* pristine GaN(10-10) surface, etch step *GaCl + Cl2(g) → *GaCl-Cl + Cl (on 1 N), where Cl is shared with Ga (Cl2 splitting its Cl-Cl bond; once the site has reacted with 1 Cl2), 0.99 nm² supercell: r2SCAN+rVV10 (remark: not checked against measurements) adsorption energy before reaction (negative if bound) -0.82 eV
* monoclinic ZnGaInO4 (space group P2/m, #10), Va(O) defect, Ga and Zn ordered in rows, charge +1, spin 1/2, on the O site with 3 In and 1 Zn at a mean 2.12 Å, about Cs symmetry, nucleus: O with 1 Zn at 2.03 Å and 3 In at 2.13 to 2.19 Å, 3.94 Å from the atom with the most spin: r2SCAN on HSE06 geometries (remark: this charge is never the stable one) quadrupole coupling eQVzz/h of ¹⁷O 1.54 MHz, net spin on the atom (in its Voronoi cell) 0.066 electrons
* hexagonal La2O3 (space group P-3m1, #164), Mn(La) defect, charge -1, spin 5/2, about C3v symmetry, nucleus: La with 7 O at 2.33 to 2.79 Å, 3.42 Å from the atom with the most spin, mean of 3 alike: r2SCAN on HSE06 geometries net spin on the atom (in its Voronoi cell) 0.002 electrons
* CHCHC* → CHC* + CH* on Ir(211) precovered with 5.5 O atoms/nm², supercell area of 1.09 nm²: r2SCAN+rVV10//rev-vdW-DF2 (remark: the same calculation in rev-vdW-DF2 missed its lab check on clean surfaces' barriers) activation barrier from the adsorbed reactant 1.42 eV, reverse activation barrier from the separately adsorbed products 1.67 eV, energy of the transition state less that on the clean surface, both relative to the gas 0.79 eV